Calculated properties

PBEsol gives perovskite-phase SrTiO3 with Sr and O vacancies (1 and 1, respectively, per 4 formula units) (zero-stress geometry in P1, lowest-energy atomic arrangement found, axes chosen so that apc ≤ bpc ≤ cpc) (remark: not checked against measurements; functionals disagree on whether it's polar; the cell is polar, so this may be a frozen ferroelectric's response; omits the quantum motion that keeps real SrTiO3 non-polar; includes local shifts around the defects) an ionic polarization P_ion (nominal charges) of 25.2 μC cm⁻². PBEsol predicts that rutile TiO2 with 3 Ga for Ti and 3 Ta for Ti in 8 formula units (one quasi-random cell, stress-free, space group Imm2, the ideal rutile cell's axes a ≤ b) (remark: not checked against measurements; the cell is polar, so this may be a frozen ferroelectric's response; its symmetry isn't settled; undoped rutile TiO2 comes out much too soft; includes local shifts around the defects) has an ionic polarization P_ion (nominal charges) of 4.7 μC cm⁻². LDA predicts that rutile TiO2 with 5 Zr for Ti in 8 formula units (one quasi-random cell, stress-free, space group Imm2, the ideal rutile cell's axes a ≤ b) (remark: not checked against measurements; the cell is polar, so this may be a frozen ferroelectric's response; undoped rutile TiO2 comes out much too soft; includes local shifts around the defects) has an ionic polarization P_ion (nominal charges) of 10.0 μC cm⁻². PBEsol predicts that rutile TiO2 with 2 Al for Ti and 1 O vacancy in 16 formula units (lowest arrangement found, (110) film at -1% biaxial strain, space group Fmm2, the ideal rutile cell's axes a ≤ b) (remark: not checked against measurements; the rutile cell can't hold a distortion that may lower it; functionals disagree on how polar it is; for one orientation of the dopants; the cell is polar, so this may be a frozen ferroelectric's response; undoped rutile TiO2 comes out much too soft; includes local shifts around the defects) has an ionic polarization P_ion (nominal charges) of 3.0 μC cm⁻².